Computed values

| compound | system | method | remark | E_seg at the most favorable segregation site, relative to a substitutional site in bulk Mo (negative if bound) [eV] |
|---|---|---|---|---|
| Mn at the Σ13 (510)[001] symmetric tilt grain boundary in bcc Mo | one solute atom per 0.76 nm² | RPBE | the same calculation in r2SCAN missed its lab check | -0.53 |